First-principles data

According to PBE, Pb$_{4}$Sr$_{3}$Ba (space group Cm) has a shortest Pb–X distance (X in the first shell) of 3.145 Å and a longest Pb bond length in the first coordination shell of 3.868 Å.
According to r2SCAN, PbHgBa (space group C2/m) has a shortest Pb–X distance (X in the first shell) of 3.088 Å and a longest Pb bond length in the first coordination shell of 3.284 Å.
According to r2SCAN, PbSi$_{5}$Ge$_{4}$C$_{2}$ (space group Cm) has a shortest Pb–X distance (X in the first shell) of 2.374 Å and a longest Pb bond length in the first coordination shell of 2.648 Å.
According to PBEsol, PZT 60/40 (Pb$_{5}$Zr$_{3}$Ti$_{2}$O$_{15}$) (space group Cm) has a shortest Pb–X distance (X in the first shell) of 2.385 Å and a longest Pb bond length in the first coordination shell of 2.929 Å.
According to r2SCAN, Sn$_{2}$PbBaO$_{6}$ (space group Amm2) (-4.5% biaxial strain parallel to (100), zero out-of-plane strain) (remark: doubtful) has a shortest Pb–X distance (X in the first shell) of 2.538 Å and a longest Pb bond length in the first coordination shell of 2.538 Å.
According to PBEsol, PbGe5 (space group P21) has a shortest Pb–X distance (X in the first shell) of 2.786 Å and a longest Pb bond length in the first coordination shell of 2.865 Å.
According to PBE, PbAu$_{2}$Na$_{2}$Ge (space group Cm) has a shortest Pb–X distance (X in the first shell) of 2.877 Å and a longest Pb bond length in the first coordination shell of 2.932 Å.
According to PBEsol, ScPb2NbO6 (space group Amm2) (remark: doubtful) has a shortest Pb–X distance (X in the first shell) of 2.390 Å.
According to r2SCAN, BaPbZr2O6 (space group Amm2) (at 12 GPa) (remark: doubtful) has a shortest Pb–X distance (X in the first shell) of 2.382 Å and a longest Pb bond length in the first coordination shell of 2.382 Å.
According to PBEsol, ZnPb$_{2}$N$_{2}$ (space group I4/mmm) (P = 2.5 GPa) (remark: doubtful) has a shortest Pb–X distance (X in the first shell) of 2.294 Å and a longest Pb bond length in the first coordination shell of 2.294 Å.
According to PBE, SnPb$_{5}$S$_{4}$Se$_{2}$ (space group C2/m) has a shortest Pb–X distance (X in the first shell) of 3.001 Å and a longest Pb bond length in the first coordination shell of 3.083 Å.
According to PBEsol, Pb7SeTe6 (space group C2/m) has a shortest Pb–X distance (X in the first shell) of 3.093 Å and a longest Pb bond length in the first coordination shell of 3.242 Å.